Simulation summary

the first intermediate in the aqueous cleavage of the Ti-O bond of Ti(OH)3-OTi(OH)3 (a cluster model of TiO2) by oxalic acid, 3 further explicit waters, etchant at 1 mol/L, a path on which the metal first binds the new group; at this point: with the bond whole and a new group other than water on the metal; ωB97M-V/SMD//B3LYP-D4; WBI(Ti–O_leaving): 0.98; q_IAO(central Ti): 1.48 e; intrinsic atomic orbital (IAO) charge of the departing oxygen: -0.71 e
third transition state in the aqueous cleavage of the Ti-O bond of Ti(OH)3-OSi(OH)3 (a cluster model of a silicate of Ti) by HF2⁻, 3 further explicit waters, etchant at 1 mol/L, a path on which the metal first binds the new group; at this point: H transfer; ωB97M-V/SMD//B3LYP-D4; WBI(Ti–O_leaving): 0.38; q_IAO(central Ti): 1.49 e; intrinsic atomic orbital (IAO) charge of the departing oxygen: -0.94 e
initial intermediate of the aqueous cleavage of the Ti-O bond in Ti(OH)2F-OTi(OH)3, a cluster model for TiO2, by H2O2 with its O-O bond intact, 3 further explicit waters, etchant at 1 mol/L, a path on which the metal first binds the new group; at this point: with the bond whole and a new group other than water on the metal; ωB97M-V/SMD//B3LYP-D4; WBI(Ti–O_leaving): 1.24